Computed values

Compound, Symmetry, Case, Method, Mean outward shift of the defect site's first shell of neighbours [Å], Largest shift of a host atom [Å]
RhPt6Au, P4/mmm, "neutral Pt-on-Au antisite, 32-atom cell", r2SCAN, -0.018, 0.030
Fe3IrSi4, R3, "neutral V(Si) (next to 5 Fe, 2 Ir and 6 Si), 32-atom cell", PBEsol, -0.040, 0.143
BaLaFeBiO6, Cm, "neutral V(O) (site 2 of 4), 30-atom cell", r2SCAN, -0.205, 0.553
Ga2Al2AsSb3, Cm, "neutral V(Sb) (site 3 of 6), 48-atom cell", r2SCAN, -0.506, 0.839
InGa6As3Sb4, Imm2, "neutral V(Sb) (site 4 of 4), 28-atom cell", r2SCAN, -0.254, 0.540
MnRuCoSi, F-43m, "neutral Co(Ru), 32-atom cell", r2SCAN, -0.050, 0.058
Y3Zn2Al3, Cmcm, "neutral Al(Y) (next to 5 Al, 6 Y and 4 Zn), 48-atom cell", r2SCAN, -0.025, 0.148
Nb2SSe3, P-6m2, "neutral S-on-Se antisite (site 3 of 3), 36-atom cell", r2SCAN+D3(BJ), -0.044, 0.046
ZrCuGa, F-43m, "neutral Cu vacancy, 48-atom cell", r2SCAN, -0.085, 0.242
MnGaGe, I4/mmm, "neutral Ge vacancy, 30-atom cell", r2SCAN, -0.048, 0.127
Hf2ZrC2N, P-3m1, "neutral N(C), 24-atom cell", r2SCAN, 0.009, 0.024
Ta5MoN6, P-6, "neutral V(N), 36-atom cell", r2SCAN, -0.042, 0.170